Computed values

Q: What does DFT-r2SCAN give for Y5N4 (P21)?
A: The density is 5.56 g/cm^3, the decomposition energy ΔE_d (compound minus competing phases) is 15 meV per atom, the cohesive energy E_c is 6.14 eV per atom and the DOS at the Fermi level is 0.23 per eV per atom.

Task: estimate the r2SCAN+rVV10 result for GaLaTe3 (Pnma).
Answer: density 6.84 g/cm^3, decomposition energy ΔE_d (compound minus competing phases) 101 meV per atom, cohesive energy E_c 4.00 eV per atom and DOS at the Fermi level 0.26 per eV per atom
As measured, GaLaTe3 (hexagonal) has a density of 6.41 g/cm³ (X-ray density).